First-principles data

* monoclinic CaPb₂S₂SnTe₂ (P2/m): DFT-PBEsol volume 29 Å³/atom
* tetragonal Ti₃W₂Zn(1 1 0) surface (P4/mmm), d_slab = 4.5 Å: r²SCAN+SOC density of states within about 0.2 eV of the Fermi level 1.422 states/eV per atom
* triclinic MgSe₂Zn (P1), Zn-site In (site 2 of 3), 1/6 substitution: DFT-r2SCAN (remark: doubtful) net spin moment of the cell 0.333 μB, largest spin moment on one atom 0.085 μB
* rhombohedral Cs₅CuSb₂ (R3̄m), neutral Sb on the Cu site, supercell size: 32 atoms: DFT-HSE06 calculated widest gap near the Fermi level 1.238 eV, calculated gap between filled and empty levels 1.238 eV
* trigonal CN₂O₂Y₂(112̄0) surface (P3̄m1), d_slab = 5.5 Å: DFT-HSE06 ionization energy 5.1 eV
* tetragonal Al₈Fe₄Hf (I4/mmm): DFT-r2SCAN lattice constant a 8.569 Å, lattice constant c 4.942 Å
* tetragonal Ca₂Ga₂Sr (I4/mmm): PET-MAD-S 1.6 (machine-learned potential) lowest optical phonon at the zone centre (negative if imaginary) 77.35 cm⁻¹
* tetragonal BiSbSrZn(1 0 0) surface (I4/mmm), d_slab = 6.7 Å: DFT-r2SCAN mean distance to the nearest neighbour 2.968 Å, distance between the film's outermost nuclei 4.938 Å, shortest distance between two atoms 2.621 Å
* Pb2HfRuO6 (I4/m), (100) surface, 11.3 Å film: DFT-r2SCAN (remark: doubtful: the cell may not be fully relaxed) work function 4.6 eV
* monoclinic Ga₂GeSr₂(0 1 0) surface (C2/m), d_slab = 8.4 Å: DFT-PBEsol density of states within about 0.2 eV of the Fermi level 0.695 states/eV per atom
* CoAu2CuSn4 (P3m1), neutral Sn vacancy (next to 3 Au and 3 Cu), 32-atom cell, from the pure elements: DFT-r2SCAN formation energy 1.3 eV
* monoclinic Hf₄S₅Te₃ (Pm), Te-site Se (site 3 of 3), 1/6 substitution: HSEsol (remark: doubtful) density of states within about 0.4 eV of the Fermi level 0.079 states/eV per atom